DFT results

BaCaSn₂O₆ [Pmn2₁], neutral vacant O site (site 2 of 4), 40-atom cell, from the pure elements by HSE06 → formation energy 4.5 eV
ordered In₀.₂₅Al₀.₇₅Sb [R3m], (112̄0) surface, 11.1 Å film by LDA → ionization energy 4.8 eV
HfTi₂SiO₈ [Cmm2], Fe-on-Ti substitution (site 2 of 2), 1 in 4 by SCAN+rVV10 (remark: doubtful: the moment doesn't fit the electron count, so bands are partly filled on this k-mesh) → net spin moment of the cell 2.502 μB, largest spin moment on one atom 2.139 μB
Ta₃Mo₅ [Im3̄m] by r2SCAN+SOC → density of states within about 0.4 eV of the Fermi level 0.542 states/eV per atom